Simulation summary

| formula | space group | method | result |
|---|---|---|---|
| Ca2CrOsO6 | R-3, no. 148 | r2SCAN+U | mass density 6.20 g/cm³ |
| NiBO3 | R-3 | r2SCAN+U | mass density 4.67 g/cm³; signed distance to the hull of all other phases (positive above) 66 meV/atom |